DFT results

Compound; System; Theory; Distance from the Li atom to its nearest neighbour, S (charge 0) [Å]; Displacement of the Li atom from the lattice site (charge 0) [Å]; Distance from the Li atom to its nearest neighbour, S (charge -1) [Å]; Displacement of the Li atom from the lattice site (charge -1) [Å]; Distance from the Li atom to its nearest neighbour, S (charge -2) [Å]; Displacement of the Li atom from the lattice site (charge -2) [Å]
3R-molybdenum disulfide; Li-for-Mo substitution; DD-RSH-CAM; 2.47; 0.06; 2.47; 0.02; 2.46; 0.04